DFT results

| formula | space group | method | result |
|---|---|---|---|
| molybdenum oxide tribromide | P21/c | r2SCAN+U+rVV10 | calculated Kane energy at the minimum direct band gap 0.00 eV; calculated absorption onset offset E_onset − Eg 0.44 eV |
| double perovskite WMnCa2O6 | - | r2SCAN+U | calculated Kane energy at the minimum direct band gap 0.00 eV; calculated absorption onset offset E_onset − Eg 0.10 eV; double refraction for 589 nm light 0.055; refractive index at a wavelength of 589 nm 2.45 |
| cadmium silicon diphosphide | I-42d | r2SCAN+rVV10 | calculated Kane energy at the minimum direct band gap 0.00 eV |
| hexagonal GaYO3 | P63cm | r²SCAN | calculated Kane energy at the minimum direct band gap 0.00 eV |